DFT results

## hydroxylated α-cristobalite SiO$_{2}$(101) (single silanols, 4.9 OH/nm²), C atom (in a molecule with no bond to the surface; bonded to O and Co; one of 6 alike) of intact adsorbed dicobalt hexacarbonyl tert-butylacetylene, coverage 0.61 per nm²
r2SCAN ΔSCF on r2SCAN+rVV10 geometries results
remark: not checked against measurements; less sure, as electrons probably drifted into a level that the hole pulls down
core-level C 1s binding-energy shift (relative to C bonded to O and Co in gaseous CCTBA, a mean over 6 such atoms): -0.37 eV
final-state (screening) part of the C 1s shift (relative to C bonded to O and Co in gaseous CCTBA, a mean over 6 such atoms): -0.51 eV

## trigonally bonded (sp²) a-BN, reaction B-N + HCl → B-Cl + H-N of one molecule with one B-N bond, mean over 3 typical bonds
PBE0-D3(BJ) on r2SCAN+rVV10 geometries results
remark: the same calculation in r2SCAN+rVV10 missed its lab check on reaction energies; the glass is a bond-switching model; many such bonds gave no path
energy change on reaction, starting from the free gas and the gas-free glass (negative when favoured): 0.36 eV

## 4H-carborundum, Mg–vacancy complex (Mg$_{\mathrm{Si}}$–V$_{\mathrm{C}}$), 4H polytype, charge -1, Cs symmetry
HSE06 at r2SCAN's lattice results
mean separation of the defect's magnesium atom from 3 neighbouring carbon atoms: 2.103 Å

## HfSiO4 (space group I41/amd), B on Si's site next to P on Si's site, charge +1, spin 1/2, about Cs symmetry, nucleus: Hf with 8 O at 2.07 to 2.34 Å, 3.91 Å from the atom with the most spin
PBEsol on HSE06 geometries results
spin density integrated over the atom's Voronoi cell: -0.002 electrons

## reaction Ru(chd)(CO)3* → Ru(chd)(CO)2* + CO* on Ru(10-15) precovered with 1.2 chd per nm², 1.69 nm² cell, chd: 1,3-cyclohexadiene
optB88-vdW//rev-vdW-DF2 results
remark: the same calculation in rev-vdW-DF2 missed its lab check on clean surfaces' barriers; an adsorbed state may be short-lived
activation energy from the adsorbed reactant: 0.26 eV

## conversion of [WO$_{4}$]²⁻ and C$_{2}$H$_{5}$NO$_{2}$ to [WO$_{3}$(C$_{2}$H$_{3}$NO$_{2}$)]²⁻ and H$_{2}$O in the aqueous phase, ligand, in any protonation state: acetohydroxamate
ωB97M-V/SMD//B3LYP-D4 with no outer waters results
remark: not checked against measurements, and ωB97M-V/SMD's mean absolute error on binding constants is 9.3 log units
log K$_{eq}$ at 25 °C: 1.9
standard Gibbs free energy change for the reaction at 25 °C: -11.0 kJ mol⁻¹

## gallium mononitride (space group P6$_{3}$mc), substitutional Cd on the Ga site at a perfect basal ⟨a⟩ screw dislocation, Burgers vector 1/3⟨11-20⟩, line along ⟨11-20⟩, core structure: shuffle set, in the middle of a six-membered ring, one defect per 12.7 Å of line
HSE06 on r2SCAN geometries results
remark: not checked against measurements
ground-state charge of the core-segregated defect with E$_{F}$ at the middle of the band gap: -1 e
most stable charge state in the bulk with the Fermi level at mid-gap: -1 e
Fermi level above the bulk VBM at which the defect at the core changes between charge states 0 and -1: 0.89 eV
bulk defect level (0/-1) above E$_{v}$: 0.41 eV

## baddeleyite-type hafnium(IV) oxide, La–Sn complex (La$_{\mathrm{Hf}}$–Sn$_{\mathrm{Hf}}$), charge 0, spin 1/2, about C1 symmetry, nucleus: O with 1 O at 2.14 Å and 3 Hf at 2.16 to 2.18 Å, with the most spin
r2SCAN on HSE06 geometries results
quadrupolar coupling constant χ of oxygen-17: -8.09 MHz
spin density integrated over the atom's Voronoi cell: 0.540 electrons

## gas-phase dissociative electron attachment e⁻ + Mg(OH)(acac) → Mg(acac) + OH⁻, acac: acetylacetonato
r2SCAN-D4//ωB97X-D3(BJ) results
remark: not checked against measurements
thermochemical threshold E$_{th}$(0 K): 3.10 eV

## adsorbate-free Ir(111), band of the rock of CH3 bonded to C (mixed with the wag of CH2 bonded to C and Ir; the 2nd highest in wavenumber of 3 such; 2 modes per cell) at the reacting site after the step ZnEt* → Zn* + Et* (earlier: ZnEt2 dissociates at its bond to Et), 1.0 nm² cell
r2SCAN+rVV10 results
remark: noisy force constants; the product may have lower forms
portion of the band attributable to the stated motion: 67 %

## 2H-moly disulfide, Cl–Re complex (Cl$_{\mathrm{S}}$–Re$_{\mathrm{Mo}}$), 2H polytype, at the measured lattice, charge 0
DFT (r2SCAN) results
mean Bader charge on 3 S atoms at 2.5 Å from the defect centre: -0.60 e
mean Bader charge on 2 Mo atoms at 2.5 Å from the defect centre: 1.25 e
mean Bader charge on 2 Mo atoms at 3.4 Å from the defect centre: 1.26 e
mean Bader charge on 2 S atoms at 3.6 Å from the defect centre: -0.56 e
mean Bader charge on 2 S atoms at 4.0 Å from the defect centre: -0.60 e
mean Bader charge on 2 Mo atoms at 4.2 Å from the defect centre: 1.25 e

## vapor-phase ligand metathesis of WOF$_{4}$ with GeH$_{4}$ giving WH(O)F$_{3}$ and GeH$_{3}$F
ωB97X-D3(BJ) results
entropy of reaction at 298 K and 1 bar: 30.0 J/(mol K)
ΔZPVE from reactants to products: 2.8 kJ mol⁻¹

## Pmc21 MgZnO$_{2}$ doped with 1.3×10^21 cm^-3 W on Zn sites (6.25% substitution), ordered alloy, periodic array of neutral dopants, at the undoped r2SCAN lattice, site symmetry 1, no spin-orbit coupling
TASK on r2SCAN geometries results
remark: not checked against measurements; another form is close in energy, and other methods may prefer it
E − E$_{VBM}$ of the second-lowest minority-spin W d level in the conduction band, band average: 6.38 eV
minimum of the second-lowest minority-spin W d-derived conduction-band level relative to the valence band maximum: 5.87 eV
upper edge of the second-lowest spin-minority W d level lying in the CB, above E$_{VBM}$: 6.83 eV
filling of the second-lowest minority-spin W d level in the conduction band: 0.0 %
percentage of the second-lowest minority-spin W d level in the conduction band localized on W: 46 %

## the reaction Si3H8* + F* → SiH3SiH2SiH2* + HF* on Si-terminated Mo3Si(110) precovered with 14.8 F per nm², 1.35 nm² cell
r2SCAN+rVV10//rev-vdW-DF2 results
remark: the same calculation in rev-vdW-DF2 missed its lab check on clean surfaces' barriers; the layer has a lower arrangement that the search missed; the barrier may be too high, as the path starts above the reactants' lowest state; the surface itself rearranges; the layer rearranges into a higher form than its reference, and a lower one may exist; may include a further rebuilding of the surface; it binds differently on the clean surface
change in transition-state energy from the clean surface, with both energies relative to the gas: 2.66 eV

## m-Hf$_{0.5}$Zr$_{0.5}$O$_{2}$ ($\bar{1}$11) slab in vacuum (P21/c, 3 cation layers), Hf and Zr in alternate planes, with 4 × (O replaced by 2 F) on each face per 44 Å² cell
r2SCAN+rVV10 results
remark: not checked against measurements
surface stress along the 6.73 Å cell edge (tensile positive): -0.25 N/m
surface stress σ$_{s}$ perpendicular to the 6.73 Å cell vector (negative if compressive): -1.32 N/m
unsigned shear surface stress along the cell's 6.73 Å side: 0.62 N/m

## Hf$_{0.5}$Zr$_{0.5}$O$_{2}$ (orthorhombic, (100) orientation) on SiO$_{2}$ (amorphous), added F atom (bonded to 1 Zr at 2.05 Å and 1 Hf at 2.14 Å with an angle of 132°; 0.4 Å into the orthorhombic Hf0.5Zr0.5O2 from the interface) at an O vacancy with added 2 F (charge 0; at the interface) in a stack
HSE06 ΔSCF results
remark: atoms' shifts narrowly missed their lab check; one small model of the interface; the alloy is an ordered stand-in
core-level F 1s binding energy (from the valence band maximum of orthorhombic Hf0.5Zr0.5O2, calibrated to one measured line): 682.13 eV